Computed values

r²SCAN+rVV10 gives a free-standing (101) film of 8 cation layers cut from polar orthorhombic (Pca21) ZrO2 (polar axis c, with 1 × (O replaced by NH) on each face per 37 Å² cell) (remark: not checked against measurements; it may have no barrier to the lower form; only metastable) a projection of the mid-slab polar displacement onto its bulk direction, normalized by the bulk magnitude of 55 %, a magnitude of the cation off-centring relative to the anions, parallel to the surface, at the centre of the film of 0.164 Å and a cation off-centering with respect to the anion sublattice in the middle of the film, toward the positive face of 0.065 Å.
r²SCAN+rVV10 gives a freestanding HfO2 membrane with (100) faces and 6 cation layers, derived from the polar oIII polymorph (Pca2_1) (polar axis: c, adsorbed HF: 2 per face, cell area: 25 Å²) (remark: not checked against measurements) a projection of the mid-slab polar displacement onto its bulk direction, normalized by the bulk magnitude of 100 %, a magnitude of the cation off-centring relative to the anions, parallel to the surface, at the centre of the film of 0.286 Å and a size of the out-of-plane polar shift between the cation and anion sublattices in the middle of the film of 0.000 Å.